Simulation summary

compound	space group	case	functional	remark	defect formation energy [eV]
ordered In0.4Ga0.4Al0.2As	I-4m2, tetragonal	neutral vacant As site (next to 2 Ga and 2 In), 30-atom supercell, elemental reference states	r²SCAN+D4	-	3.1
Pt4 S10 Sn1	C2/m, monoclinic	neutral vacant S site (site 1 of 5), 30-atom supercell, elemental reference states	rVV10	-	2.0
Cd2 Pb1 Se3	C2/c, monoclinic	neutral interstitial F, 36-atom supercell, elemental reference states	DFT-PBEsol	doubtful	-1.8
ordered Hf0.25Ti0.75Si	Pmc2_1, orthorhombic	neutral vacant Ti site (site 1 of 2), 32-atom supercell, elemental reference states	PET-MAD-S 1.6 (machine-learned potential)	-	3.2